Simulation summary

GGA-PBE gives Lu3Sm2Fe19B6 (P6/mmm) a volume of 12.5 Å3/atom. GGA-PBE gives MgSnN2 (R3m) (+3% uniaxial strain along [0001], other dimensions held) (remark: without LO-TO splitting) a highest phonon wavenumber at q = 0 (without LO–TO splitting) of 627 cm-1. r²SCAN predicts that Cd2SO (P4/mmm) has a volume of 16.9 Å3/atom. PET-MAD-S 1.6+D3(BJ) (machine-learned potential) predicts that SnSi2O6 (C222) has a volume of 16.1 Å3/atom. GGA-PBE predicts that Sn2GeSi (P3m1) has a volume of 28.8 Å3/atom. GGA-PBEsol gives ordered Sc0.5Al0.5N (Cm) ((010) in-plane biaxial strain of -0.5%) a direction-averaged hole mass mh (harmonic mean) of 2.894 m_0. PET-OMat-S (machine-learned potential) gives K3Ag3Bi2 (P-6m2) a volume of 33.1 Å3/atom. MACE-MPA-0 (machine-learned potential) gives ordered ZrS1.5Se0.5 (P3m1) (remark: doubtful: it includes the strain energy of another functional's geometry) a formation enthalpy of -1.46 eV per atom.